Computed values

B3InO6(21-30) slab in P63mc, No. 186 by r2SCAN meta-GGA -> ionization energy 7.50 eV
CoDyGa in Pnma, No. 62 by r2SCAN meta-GGA (remark: 4f moments left out) -> magnetic moment per atom 0.00 μB/atom
I4Na2Pb in Cmmm, No. 65 by r2SCAN+rVV10 -> magnetic moment per atom 0.00 μB/atom
Sr3Ta2O8 in C2/c by HSE06 hybrid DFT -> average volume per atom 15.3 A^3/atom
HgNO2 in P21/c, No. 14, temperature: 300, doping: 20 by r2SCAN meta-GGA -> Nv*K* for electrons (n = 10²⁰ cm⁻³, T = 300 K) 1.3, best-to-worst-axis S²σ ratio at room temperature, at the electron concentration that maximises the best-axis S²σ 11.3, Nv*K* for holes (p = 10²⁰ cm⁻³, T = 300 K) 1.6, thermoelectric power factor (PF) anisotropy ratio, best/worst axis, with hole doping optimised for the best axis (T = 300 K) 11.9
D022 Al3Ta by r2SCAN meta-GGA -> theoretical bandgap energy 0.00 eV [measured: band gap = 0 eV (metallic, no gap)]
Ba3Ge5(111) slab in Cmcm, No. 63 by DFT-LDA -> specific surface energy 0.63 J/m^2
zinc-blende BePo in F-43m, No. 216 by r2SCAN meta-GGA -> magnetic moment per atom 0.00 μB/atom